Simulation summary

HSE06 on r2SCAN+rVV10 geometries predicts that ZrO₂ with the monoclinic P21/c structure, Mg acceptors on 3.12% of the cation sublattice, O-site vacancies (1.56%) providing charge compensation (in-plane lattice fixed to the polar phase's (111) plane at +3% biaxial strain, most stable orientation of this phase, one Zr₃₁MgO₆₃ special quasirandom structure) (remark: not checked against measurements) has a calculated bandgap energy (counting any defect levels) of 5.2 eV.

transition-state theory on rev-vdW-DF2//r2SCAN+rVV10 gives the reaction N-H* + HfCl4 → N-HfCl3* + HCl on a-Si₃N₄ with 4.3 NH₂/nm² and 4.3 NH/nm² (at a gas pressure of 10 Pa, in a 1.16 nm² simulation cell) (remark: not checked against measurements; its edge-sharing tetrahedra may be unusually reactive; one patch of a glass that a learned potential made; the slab has a lower form) an Arrhenius activation energy of the gaseous product's desorption step, 250 °C of 0.38 eV and a log10(k_des/s⁻¹) of the gaseous product at 250 °C of 12.1.

r2SCAN ΔSCF predicts that an O atom (bonded to 1 Si at 1.65 Å and 3 Mo at 2.17 to 2.44 Å; 1.5 Å into the amorphous SiO2 from the electrode's outer plane) in a stack of amorphous SiO₂ capacitor with Mo(110) electrodes and 1.8 excess O atoms per nm² (remark: atoms' shifts narrowly missed their lab check; one small model of the interface; the stack has a lower, rebuilt form; the shift's zero is unsure by a few tenths of an eV) has an EB − ⟨EB⟩ for O 1s (average taken in amorphous SiO₂, 3–5.5 Å from the metal) of -0.75 eV.

ωB97X-D3(BJ) gives gaseous SiHBr2I⁻ (doublet, anion of: dibromoiodosilane) a Hirshfeld atomic spin population of hydrogen of 0.02, a least positive Hirshfeld spin population of any bromine atom of 0.07, a maximum Hirshfeld atomic spin population for Br of 0.18 and a Hirshfeld atomic spin population of iodine of 0.27.